Calculated properties

| Compound | Space group | Functional | Result |
|---|---|---|---|
| tetragonal tungsten bronze Nb5CeK2O15 | - | r2SCAN+U | mean Bader basin volume (K) 18.8 Å³; mean Bader basin volume (Ce) 16.4 Å³; mean Bader basin volume (Nb) 8.9 Å³; mean Bader basin volume (O) 14.2 Å³ |
| intermetallic Ni3Pd2Pt | P-1 | r²SCAN | mean Bader basin volume (Ni) 10.7 Å³; mean Bader basin volume (Pd) 14.8 Å³; mean Bader basin volume (Pt) 16.7 Å³ |
| francium yttrium sulfide FrYS2 | R-3m | r2SCAN+rVV10 | mean Bader basin volume (Fr) 37.9 Å³; mean Bader basin volume (Y) 14.8 Å³; mean Bader basin volume (S) 32.5 Å³ |
| Zr5TiGa3 | P63/mcm | r²SCAN | mean Bader basin volume (Zr) 17.6 Å³; mean Bader basin volume (Ti) 15.8 Å³; mean Bader basin volume (Ga) 24.0 Å³ |
| intermetallic HfTi4Ir5 | P4/mmm | r²SCAN | mean Bader basin volume (Hf) 12.8 Å³; mean Bader basin volume (Ti) 8.8 Å³; mean Bader basin volume (Ir) 21.0 Å³ |
| RbH3Cl4 | R-3c | r²SCAN | mean Bader basin volume (Rb) 28.9 Å³; mean Bader basin volume (H) 3.3 Å³; mean Bader basin volume (Cl) 36.1 Å³ |
| cesium thallium tantalum oxide CsTl2TaO4 | Imm2 | r²SCAN | mean Bader basin volume (Cs) 37.6 Å³; mean Bader basin volume (Tl) 33.3 Å³; mean Bader basin volume (Ta) 12.5 Å³; mean Bader basin volume (O) 18.5 Å³ |
| hafnium gallium antimonide Hf5GaSb3 | P63/mcm | r²SCAN | mean Bader basin volume (Hf) 16.1 Å³; mean Bader basin volume (Ga) 19.9 Å³; mean Bader basin volume (Sb) 27.8 Å³ |
| Sn2MnO2Br2 | C2/m | r2SCAN+U+rVV10 | mean Bader basin volume (Mn) 11.0 Å³; mean Bader basin volume (Sn) 23.6 Å³; mean Bader basin volume (O) 13.5 Å³; mean Bader basin volume (Br) 32.2 Å³ |
| Ag5RhBr12 | C2/m | r2SCAN+rVV10 | mean Bader basin volume (Ag) 18.1 Å³; mean Bader basin volume (Rh) 14.4 Å³; mean Bader basin volume (Br) 30.7 Å³ |
| Na4Sc3VSe8 | R-3m | r²SCAN | mean Bader basin volume (Na) 9.4 Å³; mean Bader basin volume (Sc) 10.7 Å³; mean Bader basin volume (V) 11.2 Å³; mean Bader basin volume (Se) 34.9 Å³ |
| Nd2Mn3Cu9As7 | P-6 | r²SCAN | mean Bader basin volume (Nd) 19.2 Å³; mean Bader basin volume (Mn) 12.2 Å³; mean Bader basin volume (Cu) 12.9 Å³; mean Bader basin volume (As) 20.8 Å³ |
| magnesium manganese sulfide MgMn2S4 | I41/amd | r²SCAN | mean Bader basin volume (Mg) 6.5 Å³; mean Bader basin volume (Mn) 10.3 Å³; mean Bader basin volume (S) 27.5 Å³ |
| intermetallic PtCu4Ga | P-3m1 | r²SCAN | mean Bader basin volume (Pt) 18.3 Å³; mean Bader basin volume (Cu) 11.4 Å³; mean Bader basin volume (Ga) 12.1 Å³ |
| cesium iron scandium telluride CsFeScTe3 | P21/m | r2SCAN+rVV10 | mean Bader basin volume (Cs) 38.6 Å³; mean Bader basin volume (Fe) 14.9 Å³; mean Bader basin volume (Sc) 11.8 Å³; mean Bader basin volume (Te) 44.8 Å³ |
| K4CaNp3O12 | Im-3m | r2SCAN+U | mean Bader basin volume (K) 18.4 Å³; mean Bader basin volume (Ca) 11.9 Å³; mean Bader basin volume (Np) 13.9 Å³; mean Bader basin volume (O) 15.3 Å³ |
| MgAuSe2O6 | C2/m | r²SCAN | mean Bader basin volume (Mg) 4.8 Å³; mean Bader basin volume (Au) 21.8 Å³; mean Bader basin volume (Se) 16.2 Å³; mean Bader basin volume (O) 14.9 Å³ |
| La2AlGe | Amm2 | r²SCAN | mean Bader basin volume (La) 27.0 Å³; mean Bader basin volume (Al) 25.0 Å³; mean Bader basin volume (Ge) 33.9 Å³ |
| MnS2 | Pnnm | r²SCAN | mean Bader basin volume (Mn) 9.7 Å³; mean Bader basin volume (S) 21.3 Å³ |
| intermetallic ScNi4Al | F-43m | r²SCAN | mean Bader basin volume (Sc) 10.0 Å³; mean Bader basin volume (Ni) 13.7 Å³; mean Bader basin volume (Al) 10.8 Å³ |
| La2AsSe | I41/amd | r2SCAN+rVV10 | mean Bader basin volume (La) 23.2 Å³; mean Bader basin volume (As) 35.3 Å³; mean Bader basin volume (Se) 33.3 Å³ |
| intermetallic Y8RhGa3 | P63mc | r²SCAN | mean Bader basin volume (Y) 19.2 Å³; mean Bader basin volume (Rh) 39.3 Å³; mean Bader basin volume (Ga) 38.8 Å³ |
| intermetallic Ta13W3 | Amm2 | r²SCAN | mean Bader basin volume (Ta) 17.2 Å³; mean Bader basin volume (W) 19.4 Å³ |
| CaGeF | R-3m | r²SCAN | mean Bader basin volume (Ca) 13.1 Å³; mean Bader basin volume (Ge) 26.5 Å³; mean Bader basin volume (F) 15.4 Å³ |
| C16H36I8N4O4Pb3 | P-1 | r2SCAN+rVV10 | mean Bader basin volume (N) 9.8 Å³; mean Bader basin volume (H) 6.4 Å³; mean Bader basin volume (Pb) 27.0 Å³; mean Bader basin volume (C) 8.1 Å³; mean Bader basin volume (O) 15.4 Å³; mean Bader basin volume (I) 52.4 Å³ |
| intermetallic RhPtBi2 | P-3m1 | r²SCAN | mean Bader basin volume (Rh) 19.0 Å³; mean Bader basin volume (Pt) 22.5 Å³; mean Bader basin volume (Bi) 23.3 Å³ |
| intermetallic AgGaAl2 | C2/c | r²SCAN | mean Bader basin volume (Ag) 20.7 Å³; mean Bader basin volume (Ga) 19.2 Å³; mean Bader basin volume (Al) 13.2 Å³ |
| LuP3O9 | Cc | r²SCAN | mean Bader basin volume (Lu) 12.0 Å³; mean Bader basin volume (P) 2.8 Å³; mean Bader basin volume (O) 17.4 Å³ |
| C10H10CuN2O6P2 | P-1 | r2SCAN+rVV10 | mean Bader basin volume (N) 12.4 Å³; mean Bader basin volume (H) 5.2 Å³; mean Bader basin volume (Cu) 10.0 Å³; mean Bader basin volume (C) 11.1 Å³; mean Bader basin volume (P) 3.4 Å³; mean Bader basin volume (O) 17.4 Å³ |
| ScFeRh2Sb2 | Pmn21 | r²SCAN | mean Bader basin volume (Sc) 11.1 Å³; mean Bader basin volume (Fe) 13.3 Å³; mean Bader basin volume (Rh) 21.2 Å³; mean Bader basin volume (Sb) 24.8 Å³ |
| calcium platinum germanide Ca10Pt7Ge3 | P63/mcm | r²SCAN | mean Bader basin volume (Ca) 14.8 Å³; mean Bader basin volume (Pt) 34.5 Å³; mean Bader basin volume (Ge) 24.6 Å³ |
| intermetallic LaMg2AuGa | I4mm | r²SCAN | mean Bader basin volume (La) 24.8 Å³; mean Bader basin volume (Mg) 7.6 Å³; mean Bader basin volume (Au) 40.1 Å³; mean Bader basin volume (Ga) 35.1 Å³ |